Calculated properties

Compound	Symmetry	Theory	Result
intermetallic CaPdAl₃	#11	r²SCAN	imaginary part of the dielectric constant due to interband transitions at 0.5 eV 76; imaginary part of the dielectric constant due to interband transitions at 0.75 eV 48; imaginary part of the dielectric constant due to interband transitions at 1 eV 36; imaginary part of the dielectric constant due to interband transitions at 1.25 eV 22; imaginary part of the dielectric constant due to interband transitions at 1.5 eV 21; imaginary part of the dielectric constant due to interband transitions at 2 eV 17
intermetallic Y₂Au₃Zn₉	#63	r²SCAN	closest Zn–Zn contact distance 2.56 Å; shortest Au–Zn bond length 2.60 Å; shortest Y–Zn bond length 3.04 Å
Pt2B	Pnma	r²SCAN	enthalpy of formation -0.22 eV/atom
H16 N4 O7 P2	#15	r²SCAN+rVV10	average Bader volume of N 17.4 Å^3; average Bader volume of H 2.5 Å^3; average Bader volume of P 3.0 Å^3; average Bader volume of O 17.8 Å^3
intermetallic Ca₃IrIn₃Sn₂	#189	r²SCAN	Fermi-level DOS including spin-orbit effects 0.68 per eV per atom
lithium calcium tin fluoride Li₂CaSnF₈	#82	r²SCAN	formation energy relative to the convex hull 42 meV/atom; E_coh 4.56 eV/atom; crystallographic density Dx 4.00 g cm⁻³; formation energy per atom including spin-orbit coupling -3.260 eV/atom
intermetallic Pd₄CuIn	#12	r²SCAN	enthalpy of formation -0.32 eV/atom
Ag1 Cl12 Cs4 Sb2	#166	r²SCAN+rVV10	Drude plasma frequency 1.09 eV; root-mean-square Fermi velocity 2.33 ×10⁵ m/s; ρ·λ 102 ×10⁻¹⁶ Ω m²; minimum plasma energy ħω_p 0.61 eV; largest intraband plasma frequency 1.27 eV; electrical resistivity times electron mean free path (ρ·λ) for transport along the best axis 76.6 ×10⁻¹⁶ Ω m²